Relaxed structures from a DFT study of the gas-phase protolysis Co(CH2CHCH2)(CO)3 + HI → CoI(CO)3 + CH3CHCH2

They can include metastable forms and fragments. Learned potentials proposed many of the starting structures.

The products' complex (6 C, 1 Co, 6 H, 1 I and 3 O atoms, singlet), relaxed in ωB97X-D3(BJ):
17
pbc="F F F"
Co 0.753 -0.451 0.502
C 0.075 1.437 -0.037
H -0.581 1.843 0.74
H 0.951 2.049 -0.27
C -0.427 0.525 -0.967
H 0.116 0.413 -1.913
C -1.868 0.085 -1.04
H -2.372 0.612 -1.867
H -2.416 0.316 -0.115
C 1.835 -0.174 1.935
O 2.512 0.035 2.825
C -0.682 -0.82 1.548
O -1.564 -1.057 2.22
C 2.131 -0.464 -0.674
O 2.985 -0.464 -1.421
I 0.497 -2.891 -0.229
H -1.945 -0.995 -1.237
